Computed values

a-HfO2 with an OH site density of 6.7 sites/nm², reaction OctSH → C8H17S* + H* (by S-H scission; OctSH = 1-octanethiol), surface cell area 2.39 nm², p = 10 Pa
functional: transition-state theory on optB88-vdW//r²SCAN+rVV10
remark: r2SCAN+rVV10 missed its lab check on sticking probabilities; one patch of a glass that a learned potential made; with estimated vibrations
log10 of the forward rate constant from the adsorbed state (s⁻¹) at 250 °C: 8.8

a-SiO2 with an OH site density of 4.1 sites/nm², reaction O-[C3H9Si]* + TiBr4 → O-TiBr3* + [C3H9Si]Br at a full inhibitor layer of (dimethylamino)trimethylsilane (bound by SiMe3(NMe2) + H* → SiC3H9* + C2H7N; 2.8 per nm²), less one molecule per cell,, surface cell area 1.45 nm², p = 10 Pa
functional: transition-state theory on optB88-vdW//r²SCAN+rVV10
remark: not checked against measurements; one patch of a glass that a learned potential made; the slab has a lower form; with estimated vibrations
log10 of the forward rate constant from the adsorbed state (s⁻¹) at 400 °C: -2.3

2×1-reconstructed Si(100) with both atoms of each dimer terminated by one Cl apiece, reaction Cl* + Si3H8 → SiH3* + SiH2(SiH3)Cl, surface cell area 1.18 nm², p = 10 Pa
functional: transition-state theory on rev-vdW-DF2//r²SCAN+rVV10
remark: this method missed its lab check on sticking probabilities; a higher saddle may lie on the way; a lower path may exist; other bonds change too; the saddle covers only part of the step
log10 of the forward rate constant from the adsorbed state (s⁻¹) at 250 °C: -4.9

amorphous Si3N4 bearing 4.3 fluorine atoms and 4.3 NH groups per square nanometer, reaction F* + Hf(NEtMe)4 → NEtMe* + HfF(NEtMe)3 (Hf(NEtMe)4 = tetrakis(ethylmethylamido)hafnium), surface cell area 1.16 nm², p = 10 Pa
functional: transition-state theory on rev-vdW-DF2//r²SCAN+rVV10
remark: this method missed its lab check on sticking probabilities; crowded by its periodic images; its edge-sharing tetrahedra may be unusually reactive; one patch of a glass that a learned potential made; the slab has a lower form; with estimated vibrations
log10 of the forward rate constant from the adsorbed state (s⁻¹) at 250 °C: 3.4

bare (100) face of TiN, reaction [C4H9S]* + SiH3(NSi2H6) → NSi2H6* + [C4H9S]SiH3 at a full inhibitor layer of butanethiol (bound by BuSH → C4H9S* + ½ H2; 5.6 per nm²), less one molecule per cell,, surface cell area 1.78 nm², p = 10 Pa
functional: transition-state theory on rev-vdW-DF2//r²SCAN+rVV10
remark: not checked against measurements; a higher saddle may lie on the way; an unconfirmed saddle; its electronic state is in doubt; other bonds change too; the reference layer relaxed to a lower form; with estimated vibrations
log10 of the forward rate constant from the adsorbed state (s⁻¹) at 250 °C: -11.1

clean Cu(111) surface, reaction HfCp(NMe2)3 → Hf(C5H5)(NMe2)2* + NMe2* (HfCp(NMe2)3 = (cyclopentadienyl)tris(dimethylamido)hafnium) at a full inhibitor layer of butyltrihydroxysilane (bound by Si(nBu)(OH)3 → SiC4H11O3* + ½ H2; 5.4 per nm²), less one molecule per cell,, surface cell area 1.48 nm², p = 10 Pa
functional: transition-state theory on rev-vdW-DF2//r²SCAN+rVV10
remark: not checked against measurements; a surface atom is drawn up, over an unknown barrier; from a constrained structure, not a true saddle; the inhibitors move aside, over an unknown barrier; the reference layer relaxed to a lower form; with estimated vibrations
log10 of the forward rate constant from the adsorbed state (s⁻¹) at 250 °C: -29.0

a-Al2O3 with an OH site density of 7.2 sites/nm², reaction O-H* + MoCl5 → O-MoCl4* + HCl at a full inhibitor layer of benzoic acid (bound by PhCOOH + OH* → C7H5O2* + H2O; 4.5 per nm²), surface cell area 1.11 nm², p = 10 Pa
functional: transition-state theory on optB88-vdW//r²SCAN+rVV10
remark: not checked against measurements; from a constrained structure, not a true saddle; one patch of a glass that a learned potential made; the slab has a lower form; with estimated vibrations
log10 of the forward rate constant from the adsorbed state (s⁻¹) at 400 °C: -25.5

clean W(110) surface, reaction [C8H18O3P]H* + MoCl5 → [C8H18O3P]MoCl4* + HCl at a full inhibitor layer of octylphosphonic acid (bound by OctPO3H2 → PC8H18O3* + ½ H2; 5.4 per nm²), surface cell area 1.48 nm², p = 10 Pa
functional: transition-state theory on rev-vdW-DF2//r²SCAN+rVV10
remark: not checked against measurements; each molecule is taken to wait as the bound ion; from a constrained structure, not a true saddle; the adsorbed precursor is ionized, so this holds only at about one per cell; with estimated vibrations
log10 of the forward rate constant from the adsorbed state (s⁻¹) at 400 °C: -15.9

(0001) surface of wurtzite CoO bearing 5.7 bridging OH groups per square nanometre, representing cobalt native oxide, reaction [C2H5O]* + Ru(tmm)(CO)3 → [C2H5O]Ru(tmm)(CO)2* + CO (Ru(tmm)(CO)3 = tricarbonyl(trimethylenemethane)ruthenium) at a full inhibitor layer of ethanol (bound by EtOH + OH* → C2H5O* + H2O; 5.7 per nm²), less one molecule per cell,, surface cell area 1.40 nm², p = 10 Pa
functional: transition-state theory on rev-vdW-DF2//r²SCAN+rVV10
remark: not checked against measurements; from a constrained structure, not a true saddle; other bonds change too; this method nearly closes the oxide's gap; with estimated vibrations
log10 of the forward rate constant from the adsorbed state (s⁻¹) at 250 °C: -18.7

(2×2)-O/Ru(0001) with 1/4 ML of O at hcp sites, reaction [C6H6N]H* + Ru(EtCp)2 → [C6H6N]Ru(EtCp)* + EtCpH (Ru(EtCp)2 = bis(ethylcyclopentadienyl)ruthenium) at a full inhibitor layer of aniline (bound by aniline → C6H6N* + ½ H2; 4.0 per nm²), less one molecule per cell,, surface cell area 1.76 nm², p = 10 Pa
functional: transition-state theory on rev-vdW-DF2//r²SCAN+rVV10
remark: not checked against measurements; with estimated vibrations
log10 of the forward rate constant from the adsorbed state (s⁻¹) at 250 °C: -6.4

clean Pt(111) surface, reaction [C2H3O2]* + MoO2Cl2 → Cl* + [C2H3O2]MoO2Cl* at a full inhibitor layer of acetic acid (bound by AcOH → C2H3O2* + ½ H2; 7.2 per nm²), surface cell area 1.67 nm², p = 10 Pa
functional: transition-state theory on rev-vdW-DF2//r²SCAN+rVV10
remark: not checked against measurements; with estimated vibrations
log10 of the forward rate constant from the adsorbed state (s⁻¹) at 400 °C: -0.6

hydroxylated h-La2O3(0001) with 10.0 OH nm⁻², reaction Ru(tmm)(CO)3 → Ru(tmm)(CO)2* + CO (Ru(tmm)(CO)3 = tricarbonyl(trimethylenemethane)ruthenium) at a full inhibitor layer of aniline (bound by aniline + OH* → C6H6N* + H2O; 3.3 per nm²), surface cell area 1.20 nm², p = 10 Pa
functional: transition-state theory on ωB97M-V//r²SCAN+rVV10
remark: not checked against measurements; from a constrained structure, not a true saddle; the slab has a lower form; the surface has many forms, and lower ones may exist; with estimated vibrations
log10 of the forward rate constant from the adsorbed state (s⁻¹) at 250 °C: -24.0